{"formula": "amorphous La2Si2O7", "case": "one N2 molecule, at one cell's bottleneck, centred 1.9 Å from the nearest atom of the undisturbed glass, closest contact N to O 2.39 Å", "xc": "r²SCAN+rVV10", "remark": "not checked against measurements; a learned potential made the glass; bonds of the glass change; what the saddle joins is unconfirmed; a lower path may be missing; the top is approximate, as no saddle converged", "gas permeation barrier, taken as the maximum insertion energy along the easiest path through the glass with respect to the free gas [eV]": 2.18, "diffusion barrier (highest point on the lowest-barrier path through the glass, relative to the lowest-energy site) [eV]": 1.94, "change in the permeation barrier due to zero-point motion [eV]": 0.07}
{"formula": "Si-terminated ZrSi2(021) surface with one Si atom at 0.4 Å depth replaced by Mg", "case": "axes c < a < b", "xc": "BEEF-vdW on rescaled rev-vdW-DF2 geometries", "remark": "the same calculation in rev-vdW-DF2 missed its lab check on pure metals", "substitution energy of Mg for Si relative to bulk Mg and bulk Si [eV]": 0.49, "ΔE_seg (this site minus the equivalent site at 5.3 Å depth) [eV]": -0.73}
{"formula": "Si2N2O", "case": "N PKA, sinoite-type, a > b > c, coordinated by 3 Si, 200-atom cell, T = 0 K, initial velocity along [-0.17 1 -0.64], 54° from a bond vector toward a neighbor, aimed to miss the Si atom 1.0 Å ahead by 1.4 Å, one run at a recoil energy of 17.2 eV", "xc": "HSE06 on r²SCAN geometries", "remark": "not checked against measurements", "stored defect energy after relaxation [eV]": 7.26}
{"formula": "dissociation of adsorbed Ni(CH2CHCH2)2 into adsorbed Ni(CH2CHCH2)(CH2CHCH) and H on the I-covered, Si-terminated NiSi2(111) surface (5.2 I nm⁻²)", "case": "periodic surface cell of 1.15 square nanometres", "xc": "RPBE//rev-vdW-DF2", "remark": "the reactant is unbound in this method, so this means little", "transition-state energy relative to the adsorbed reactant [eV]": 0.95}
{"formula": "amorphous In-Ga-Zn-O (In:Ga:Zn = 3:1:2)", "case": "Zn atom (bonded to 4 O and 1 H; to 4 O without the defect; 1.99 Å from the defect) at an O vacancy with one H 2.8 Å away (charge -1; as H on metal; the missing O was bonded to 1 In, 1 Ga and 2 Zn; the metals nearest to the vacant site are Ga at 1.5 Å, In at 1.8 Å, Zn at 2.7 Å, Zn at 2.9 Å and Zn at 3.0 Å)", "xc": "HSE06 on r²SCAN geometries", "remark": "such values missed their lab check; a learned potential made the glass; it may ionize in a larger cell; metals trap two of the electrons, and in HSE06 such forms are almost never as stable as charge +1; the sign means little, as η is near 1", "nuclear quadrupole coupling constant C_Q of ⁶⁷Zn [MHz]": 10.2}
{"formula": "monoclinic HfO2(-111) fluorinated to 18.3 F atoms/nm²", "case": "C atom (bonded to O and 2 C; one of 2 alike) of intact adsorbed hexafluoroacetylacetone (enol), adsorbate coverage of 0.76 per nm²", "xc": "HSE06 ΔSCF on r²SCAN+rVV10 geometries", "remark": "not checked against measurements; the surface is metastable, as it has a lower form; a bond of the surface opens", "core-level C 1s binding-energy shift (relative to C bonded to O and 2 C in gaseous Hhfac, a mean over 2 such atoms) [eV]": 0.04}
{"formula": "(111) surface of germanium with one H atop every top-layer Ge atom", "case": "etch step (*Ge)GeF3 + H(g) → *Ge• + GeHF3(g) (H• breaking the last Ge-Ge back bond), in-plane supercell area: 1.25 nm2", "xc": "HSE06-D3(BJ)//r²SCAN+rVV10 with a ωB97M-V cluster correction", "remark": "not checked against measurements", "ΔE_rxn (separated reactants → separated products) [eV]": -0.73, "E(adsorbed products) − E(separated reactants) [eV]": -1.02, "ΔE_des of the gaseous product [eV]": 0.30}
{"formula": "(Ba, Nb) co-doped monoclinic ZrO2 (P21/c) with 6.25% Ba and 12.5% Nb on the cation sites", "case": "cell and ions relaxed to zero stress, single Zr26Nb4Ba2O64 SQS cell", "xc": "LDA", "remark": "not checked against measurements", "average high-frequency dielectric constant ε∞": 5.51}
{"formula": "Si(CH3)(CHCH2)(ads) → SiCH3(ads) + CH2CH(ads) on η2-phase CuAl(001), Al/Cu-terminated, Miller indices referred to axes b < c < a", "xc": "harmonic transition-state theory on optB88-vdW//rev-vdW-DF2", "remark": "the same calculation in rev-vdW-DF2 missed its lab check on barriers", "log10 of the rate constant of the forward reaction in s⁻¹ at 200 °C": 1.4, "log10 of the rate constant of the forward reaction in s⁻¹ at 300 °C": 3.7, "log10 of the rate constant of the forward reaction in s⁻¹ at 400 °C": 5.2, "lg(k_rev/s⁻¹) at 300 °C, site-normalised, unit coverages": 4.3}
{"formula": "bixbyite In2O3", "case": "(Si_{In} + Ga_{In}) complex, charge +1, C1 symmetry, local vibrational mode: the 2nd highest of 4 found about its light atoms, mainly a stretch of O-Si", "xc": "r2SCAN", "fraction of the mode's kinetic energy on an O atom 1.70 Å from the defect's Si (largest fraction among 3 such atoms)": 0.53, "KE(defect Si)/KE(mode)": 0.31, "KE(O)/KE(mode) for O at 1.70 Å from defect Si (2nd highest ratio of 3 such atoms)": 0.05, "proportion of the vibrational mode's kinetic energy carried by an O neighbour 1.70 Å away from the Si of the defect (3rd greatest share of 3 such neighbours)": 0.02, "angle between ⟨110⟩ and the displacement of the defect Si atom [°]": 22}
{"formula": "reaction Ru(C2H5)Cp(CO)2* → Ru(C2H5)(CO)2* + (Cp)* on Ru(10-15) precovered with 8.9 NH per nm²", "case": "periodic surface cell of 1.69 square nanometres", "xc": "RPBE//rev-vdW-DF2", "remark": "the barrier may be too high, as the path starts above the reactants' lowest state; only an estimate, as no saddle converged; the reactant is unbound in this method, so this means little", "transition-state energy relative to the adsorbed reactant [eV]": 1.95}
{"formula": "2H-WSe2", "sg": "P63/mmc", "case": "P on Se's site next to Ta on W's site, 2H polytype, at the measured lattice, charge 0, Cs symmetry, local vibrational mode: the 3rd highest of 3, mainly a stretch of Ta-P", "xc": "PBEsol", "harmonic wavenumber [1/cm]": 344}
{"formula": "InGaZnO4 in the amorphous state", "case": "O atom (bonded to 1 In, 1 Ga and 2 Zn; 2.65 Å from the defect) at an O vacancy with one H 4.2 Å away (charge -1; as H on metal; the missing O was bonded to 2 In, 1 Ga and 1 Zn; the metals nearest to the vacant site are In at 1.6 Å, In at 2.0 Å, Zn at 2.2 Å, Ga at 3.3 Å and Ga at 3.4 Å)", "xc": "r2SCAN", "remark": "not checked against measurements; a learned potential made the glass; metals trap two of the electrons, and in HSE06 such forms are almost never as stable as charge +1; without the cell's charged background, about 0.2 eV higher per unit of positive charge; with the core hole its sign may differ", "initial-state contribution to the O 1s binding energy shift from the average over O atoms in the defect-free film [eV]": -0.02, "change in the atom's initial-state O 1s binding energy on introducing the defect [eV]": 0.16}
{"formula": "Si_Hf near the a-HfO2/a-InGaZn4O7 interface", "case": "distance to interface 1 = 2.5 Å, in a-HfO2, O coordination number 7", "xc": "HSE06", "remark": "one site in one model; includes a wider rearrangement of the stack; involves a charge at which the stack's own anions bond to each other; not converged with the cell's size; this method missed its lab check", "effective correlation energy U for defect charge q = +1 [eV]": -0.53}
{"formula": "reaction WBr5(g) + 5/3 NH3(g) → W(s) + 5/6 N2(g) + 5 HBr(g)", "xc": "CCSD(T) with measured sublimation enthalpies", "reaction enthalpy at 298 K [eV]": 1.02}
{"formula": "amorphous In-Zn-O with In:Zn = 2:1", "case": "O atom (bonded to 3 In; 3.27 Å from the defect) at interstitial H (charge -1; as a hydroxyl; nearest metals Zn at 2.4 Å, In at 2.5 Å, Zn at 2.6 Å, In at 2.8 Å and In at 3.1 Å)", "xc": "HSE06 on r²SCAN geometries", "remark": "such values missed their lab check; a learned potential made the glass; metals trap two of the electrons, and in HSE06 such forms are almost never as stable as charge +1; includes a lasting rearrangement of the glass", "¹⁷O C_Q [MHz]": 4.55}
{"formula": "monoclinic Ga2O3", "case": "(Ti_{Ga} + Be_{Ga}) complex, charge +1, spin 1/2, on the Ga site with 4 O at a mean 1.84 Å and the Ga site with 6 O at a mean 2.00 Å, about Cs symmetry, nucleus: Ga with 4 O at 1.82 to 1.86 Å, 3.24 Å from the atom with the most spin", "xc": "HSE06", "remark": "the isotropic part lacks core polarization", "gallium-69 contact hyperfine constant [MHz]": -2.15, "axial hyperfine coupling constant b of ⁶⁹Ga (with A∥ = a + 2b) [MHz]": 0.48}
{"formula": "h-BN", "sg": "P63/mmc, no. 194", "case": "(N_{B} + Be_{B}) complex, Cs-symmetric defect with net charge +1, using measured cell parameters", "xc": "r2SCAN", "minimum N-N bond distance at the defect site [Å]": 1.296, "average Be–N bond length over 2 bonds to the defect Be [Å]": 1.521, "net integrated spin magnetization [μ_B]": 0}
{"formula": "SiO2(101) (α-cristobalite, 4.9 single silanols/nm²)", "case": "reaction O-WF5* + tBuOH → O-WF4(OtBu)* + HF (co-reactant's ligand exchange; following O-H* + WF6 → O-WF5* + HF; the grafted W is bonded to one O of the surface), computational cell spanning 1.63 nm^2", "xc": "r²SCAN+rVV10", "highest occupied level of the slab relative to the vacuum level before the reaction [eV]": -8.51, "energy of the slab's lowest unoccupied state relative to the vacuum level before reaction [eV]": -5.16, "μz(TS) − μz(initial surface) per cell with z pointing out of the surface [e Å]": 0.28}
{"formula": "amorphous In-Ga-Zn-O (In:Ga:Zn = 3:1:1)", "case": "Ga atom (bonded to 4 O; 3.57 Å from the defect) at an O vacancy holding one H (charge -1; as H on metal; the missing O was bonded to 2 In and 2 Zn; nearest metals Zn at 1.7 Å, Zn at 1.9 Å, In at 2.4 Å, Zn at 2.5 Å and Ga at 3.2 Å)", "xc": "r2SCAN", "remark": "such values missed their lab check; a learned potential made the glass; it may ionize in a larger cell; metals trap two of the electrons, and in HSE06 such forms are almost never as stable as charge +1; includes a lasting rearrangement of the glass", "⁷¹Ga quadrupole coupling constant (C_Q) [MHz]": -11.7, "asymmetry ηQ of the quadrupole coupling tensor": 0.67}
{"formula": "Cu(CF3C(O)CC(CF3)O) adsorbed on Al/Cu-terminated θ-CuAl2(101)", "xc": "RPBE//rev-vdW-DF2", "remark": "the same calculation in rev-vdW-DF2 missed its lab check", "E_form (ref. Cu(s), H2O(g), CH4(g), HF(g), H2(g)) [eV]": 11.25}
{"formula": "pristine GaN(10-10)", "case": "ordered monolayer of the carboxylic acid C7HF5O2 (R-COOH → RCOO* + H*, R = pentafluorophenyl, H* on a surface anion), molecular coverage 2.43 nm⁻², 2 per periodic cell", "xc": "rev-vdW-DF2", "remark": "not checked against measurements", "average reaction energy per adsorbate (uncoated surface and gas as reference, negative = favourable) [eV]": -3.74, "reaction energy per unit area relative to the uncoated surface and gas-phase molecules (negative = favorable) [eV/nm²]": -9.1}
{"formula": "rutile-structured SnO2 (110) surface without adsorbates", "case": "etch step *SnBr + HBr(g) → *SnBr-Br + H (on 1 O) (HBr splitting its H-Br bond; once the site has reacted with 1 HBr), lateral cell size: 1.29 nm²", "xc": "rev-vdW-DF2//r²SCAN+rVV10", "remark": "not checked against measurements; other bonds change too; sensitive to the slab's thickness; the product isn't quite the equation's", "ΔE (separated reactants → product) [eV]": -0.43}
{"formula": "cyclo[CCH(O)CH2CH2CHCHCH2CH2]_ads → cyclo[CCH(O)CH2CH2CCHCH2CH2]_ads + H_ads at the iridium (100) surface", "xc": "RPBE//rev-vdW-DF2", "transition-state energy relative to the adsorbed reactant [eV]": 0.13}
{"formula": "diamond cubic Si", "sg": "Fd-3m", "case": "Ga on Si's site next to interstitial Mn, charge +1, spin 5/2, about C3v symmetry, nucleus: Si with 4 Si at 2.34 to 2.36 Å, 4.86 Å from the atom with the most spin, mean of 3 alike", "xc": "PBEsol on HSE06 geometries", "N↑ − N↓ in the atom's Voronoi cell [electrons]": 0.034}
{"formula": "interstitial H near the interface of amorphous Al2O3 on SnO(001)", "case": "0.4 Å into the amorphous Al2O3 from interface 1, bonded to 1 O at charge +1, bonded to 1 Sn at charge -1", "xc": "r²SCAN+rVV10", "remark": "one site in one model; shallow levels aren't counted", "charge state with the lowest formation energy at every Fermi level in the SnO gap [e]": 1}
{"formula": "amorphous In-Zn-O with In:Zn = 1:3", "case": "Zn atom (bonded to 4 O; 3.81 Å from the defect) at interstitial H (charge -1; as a hydroxyl; nearest metals In at 2.6 Å, Zn at 2.7 Å, In at 2.7 Å, Zn at 2.9 Å and Zn at 2.9 Å)", "xc": "LAK on r²SCAN geometries", "remark": "such values missed their lab check; a learned potential made the glass; it may ionize in a larger cell; metals trap two of the electrons, and in HSE06 such forms are almost never as stable as charge +1; includes a lasting rearrangement of the glass", "nuclear quadrupole coupling constant C_Q of ⁶⁷Zn [MHz]": 22.1}
{"formula": "gaseous Rh(C2H4)(CO)", "case": "name: carbonyl(ethylene)rhodium", "xc": "G0W0@ωB97X-D3(BJ)//ωB97X-D3(BJ)", "remark": "not checked against measurements", "electron binding energy of occupied level 13, numbered downward from the highest with degenerate levels taken together [eV]": 18.6, "electron binding energy of occupied level 14, numbered downward from the highest with degenerate levels taken together [eV]": 19.5, "electron binding energy of occupied level 15, numbered downward from the highest with degenerate levels taken together [eV]": 24.3, "electron binding energy of occupied level 16, numbered downward from the highest with degenerate levels taken together [eV]": 34.4}
{"formula": "2H-CdSe (P6₃mc) doped with Cl at 6.25% of the Se sites (1.1×10²¹ Cl per cm³)", "case": "periodic doping, neutral charge state, lattice vectors held at pristine r2SCAN+rVV10 values, SOC off", "xc": "HSE06 on r²SCAN geometries", "remark": "this method missed its lab check", "cc component of the optical mass tensor for undoped host bands rigidly filled to the same electron density [m0]": 0.422, "in-plane (⊥ c) electron optical mass for the rigid-band host at equal carrier concentration [m0]": 0.454}
{"formula": "amorphous In-Ga-O with In:Ga = 1:2", "case": "Ga atom (bonded to 6 O; 3.69 Å from the defect) at an O vacancy holding two H (charge 0; as two H on metals; the missing O was bonded to 3 Ga; nearest metals Ga at 1.9 Å, Ga at 2.3 Å, Ga at 2.4 Å, Ga at 2.9 Å and Ga at 3.0 Å)", "xc": "LAK on r²SCAN geometries", "remark": "such values missed their lab check; a learned potential made the glass", "⁷¹Ga quadrupole coupling constant (C_Q) [MHz]": -6.3}
{"formula": "α-Al2O3", "sg": "R-3c, no. 167", "case": "(Ge_{Al} + C_{Al}) complex, charge +1, spin 1/2, about C3 symmetry, nucleus: Al with 6 O at 1.82 to 2.16 Å, 2.99 Å from the atom with the most spin, mean of 3 alike", "xc": "PBEsol on HSE06 geometries", "remark": "the isotropic part lacks core polarization", "isotropic ²⁷Al HFCC [MHz]": 7.60, "²⁷Al dipolar hyperfine coupling b (A∥ = a_iso + 2b) [MHz]": 1.28}
{"formula": "HfZrO4", "sg": "Pc", "case": "vacancy of O next to a vacancy of Zr, on the O site with 1 Hf + 2 Zr neighbours at a mean 2.11 Å, net spin 1 μB at charge +1 and 0 μB at charge 0, in a metastable form at charge +1", "xc": "HSE06", "remark": "such values missed their lab check", "spectral width of the emission at T = 0 K (e⁻ capture, initial q = +1) [eV]": 0.58}